r2SCAN meta-GGA gives a Ga atom (bonded to 5 O at 1.80 to 2.17 Å) in amorphous In-Ga oxide (In:Ga = 1:2) (defect-free, quenched sample 1) (remark: such values missed their lab check; a learned potential made the glass) a quadrupole coupling C_Q of ⁷¹Ga of -27.7 MHz and a field-gradient asymmetry η of 0.45.
PW6B95-D3(BJ)//ωB97X-D3(BJ) predicts that SiH₃N(CH₃)₂ + OH → SiH₃N(CH₂)(CH₃) + H₂O (abstraction, gas phase) has a reaction enthalpy at 298 K of -110.0 kJ/mol.